DFT results

At the HSEsol level, a sheet of InSbSTe2 (Pm) (1 layer) (remark: doubtful) shows an ionization energy of 5.76 eV.
According to PBEsol+D3(BJ), the (11-20) surface of CsKCd2Sb2 (P-3m1) (4.8 Å film) has an ionization energy of 3.01 eV.